- monoclinic Ta2W2C3Si (space group C2/m, monoclinic), (010) surface, 6.1 Å film: r2SCAN (remark: doubtful: it includes the strain energy of another functional's geometry) surface energy 2.3 J/m²
- MgHgTe2 (space group I-42d), (110) surface, 13.7 Å film: N12 surface energy 0.2 J/m²
- monoclinic La8AgSn2 (space group C2/m, monoclinic), (100) surface, 9.4 Å film: r2SCAN surface energy 0.9 J/m²
- tetragonal SmNi2Sb2 (space group P4/nmm, tetragonal), (100) surface, 4.4 Å film: PBEsol (remark: not the ground state) surface energy 0.9 J/m²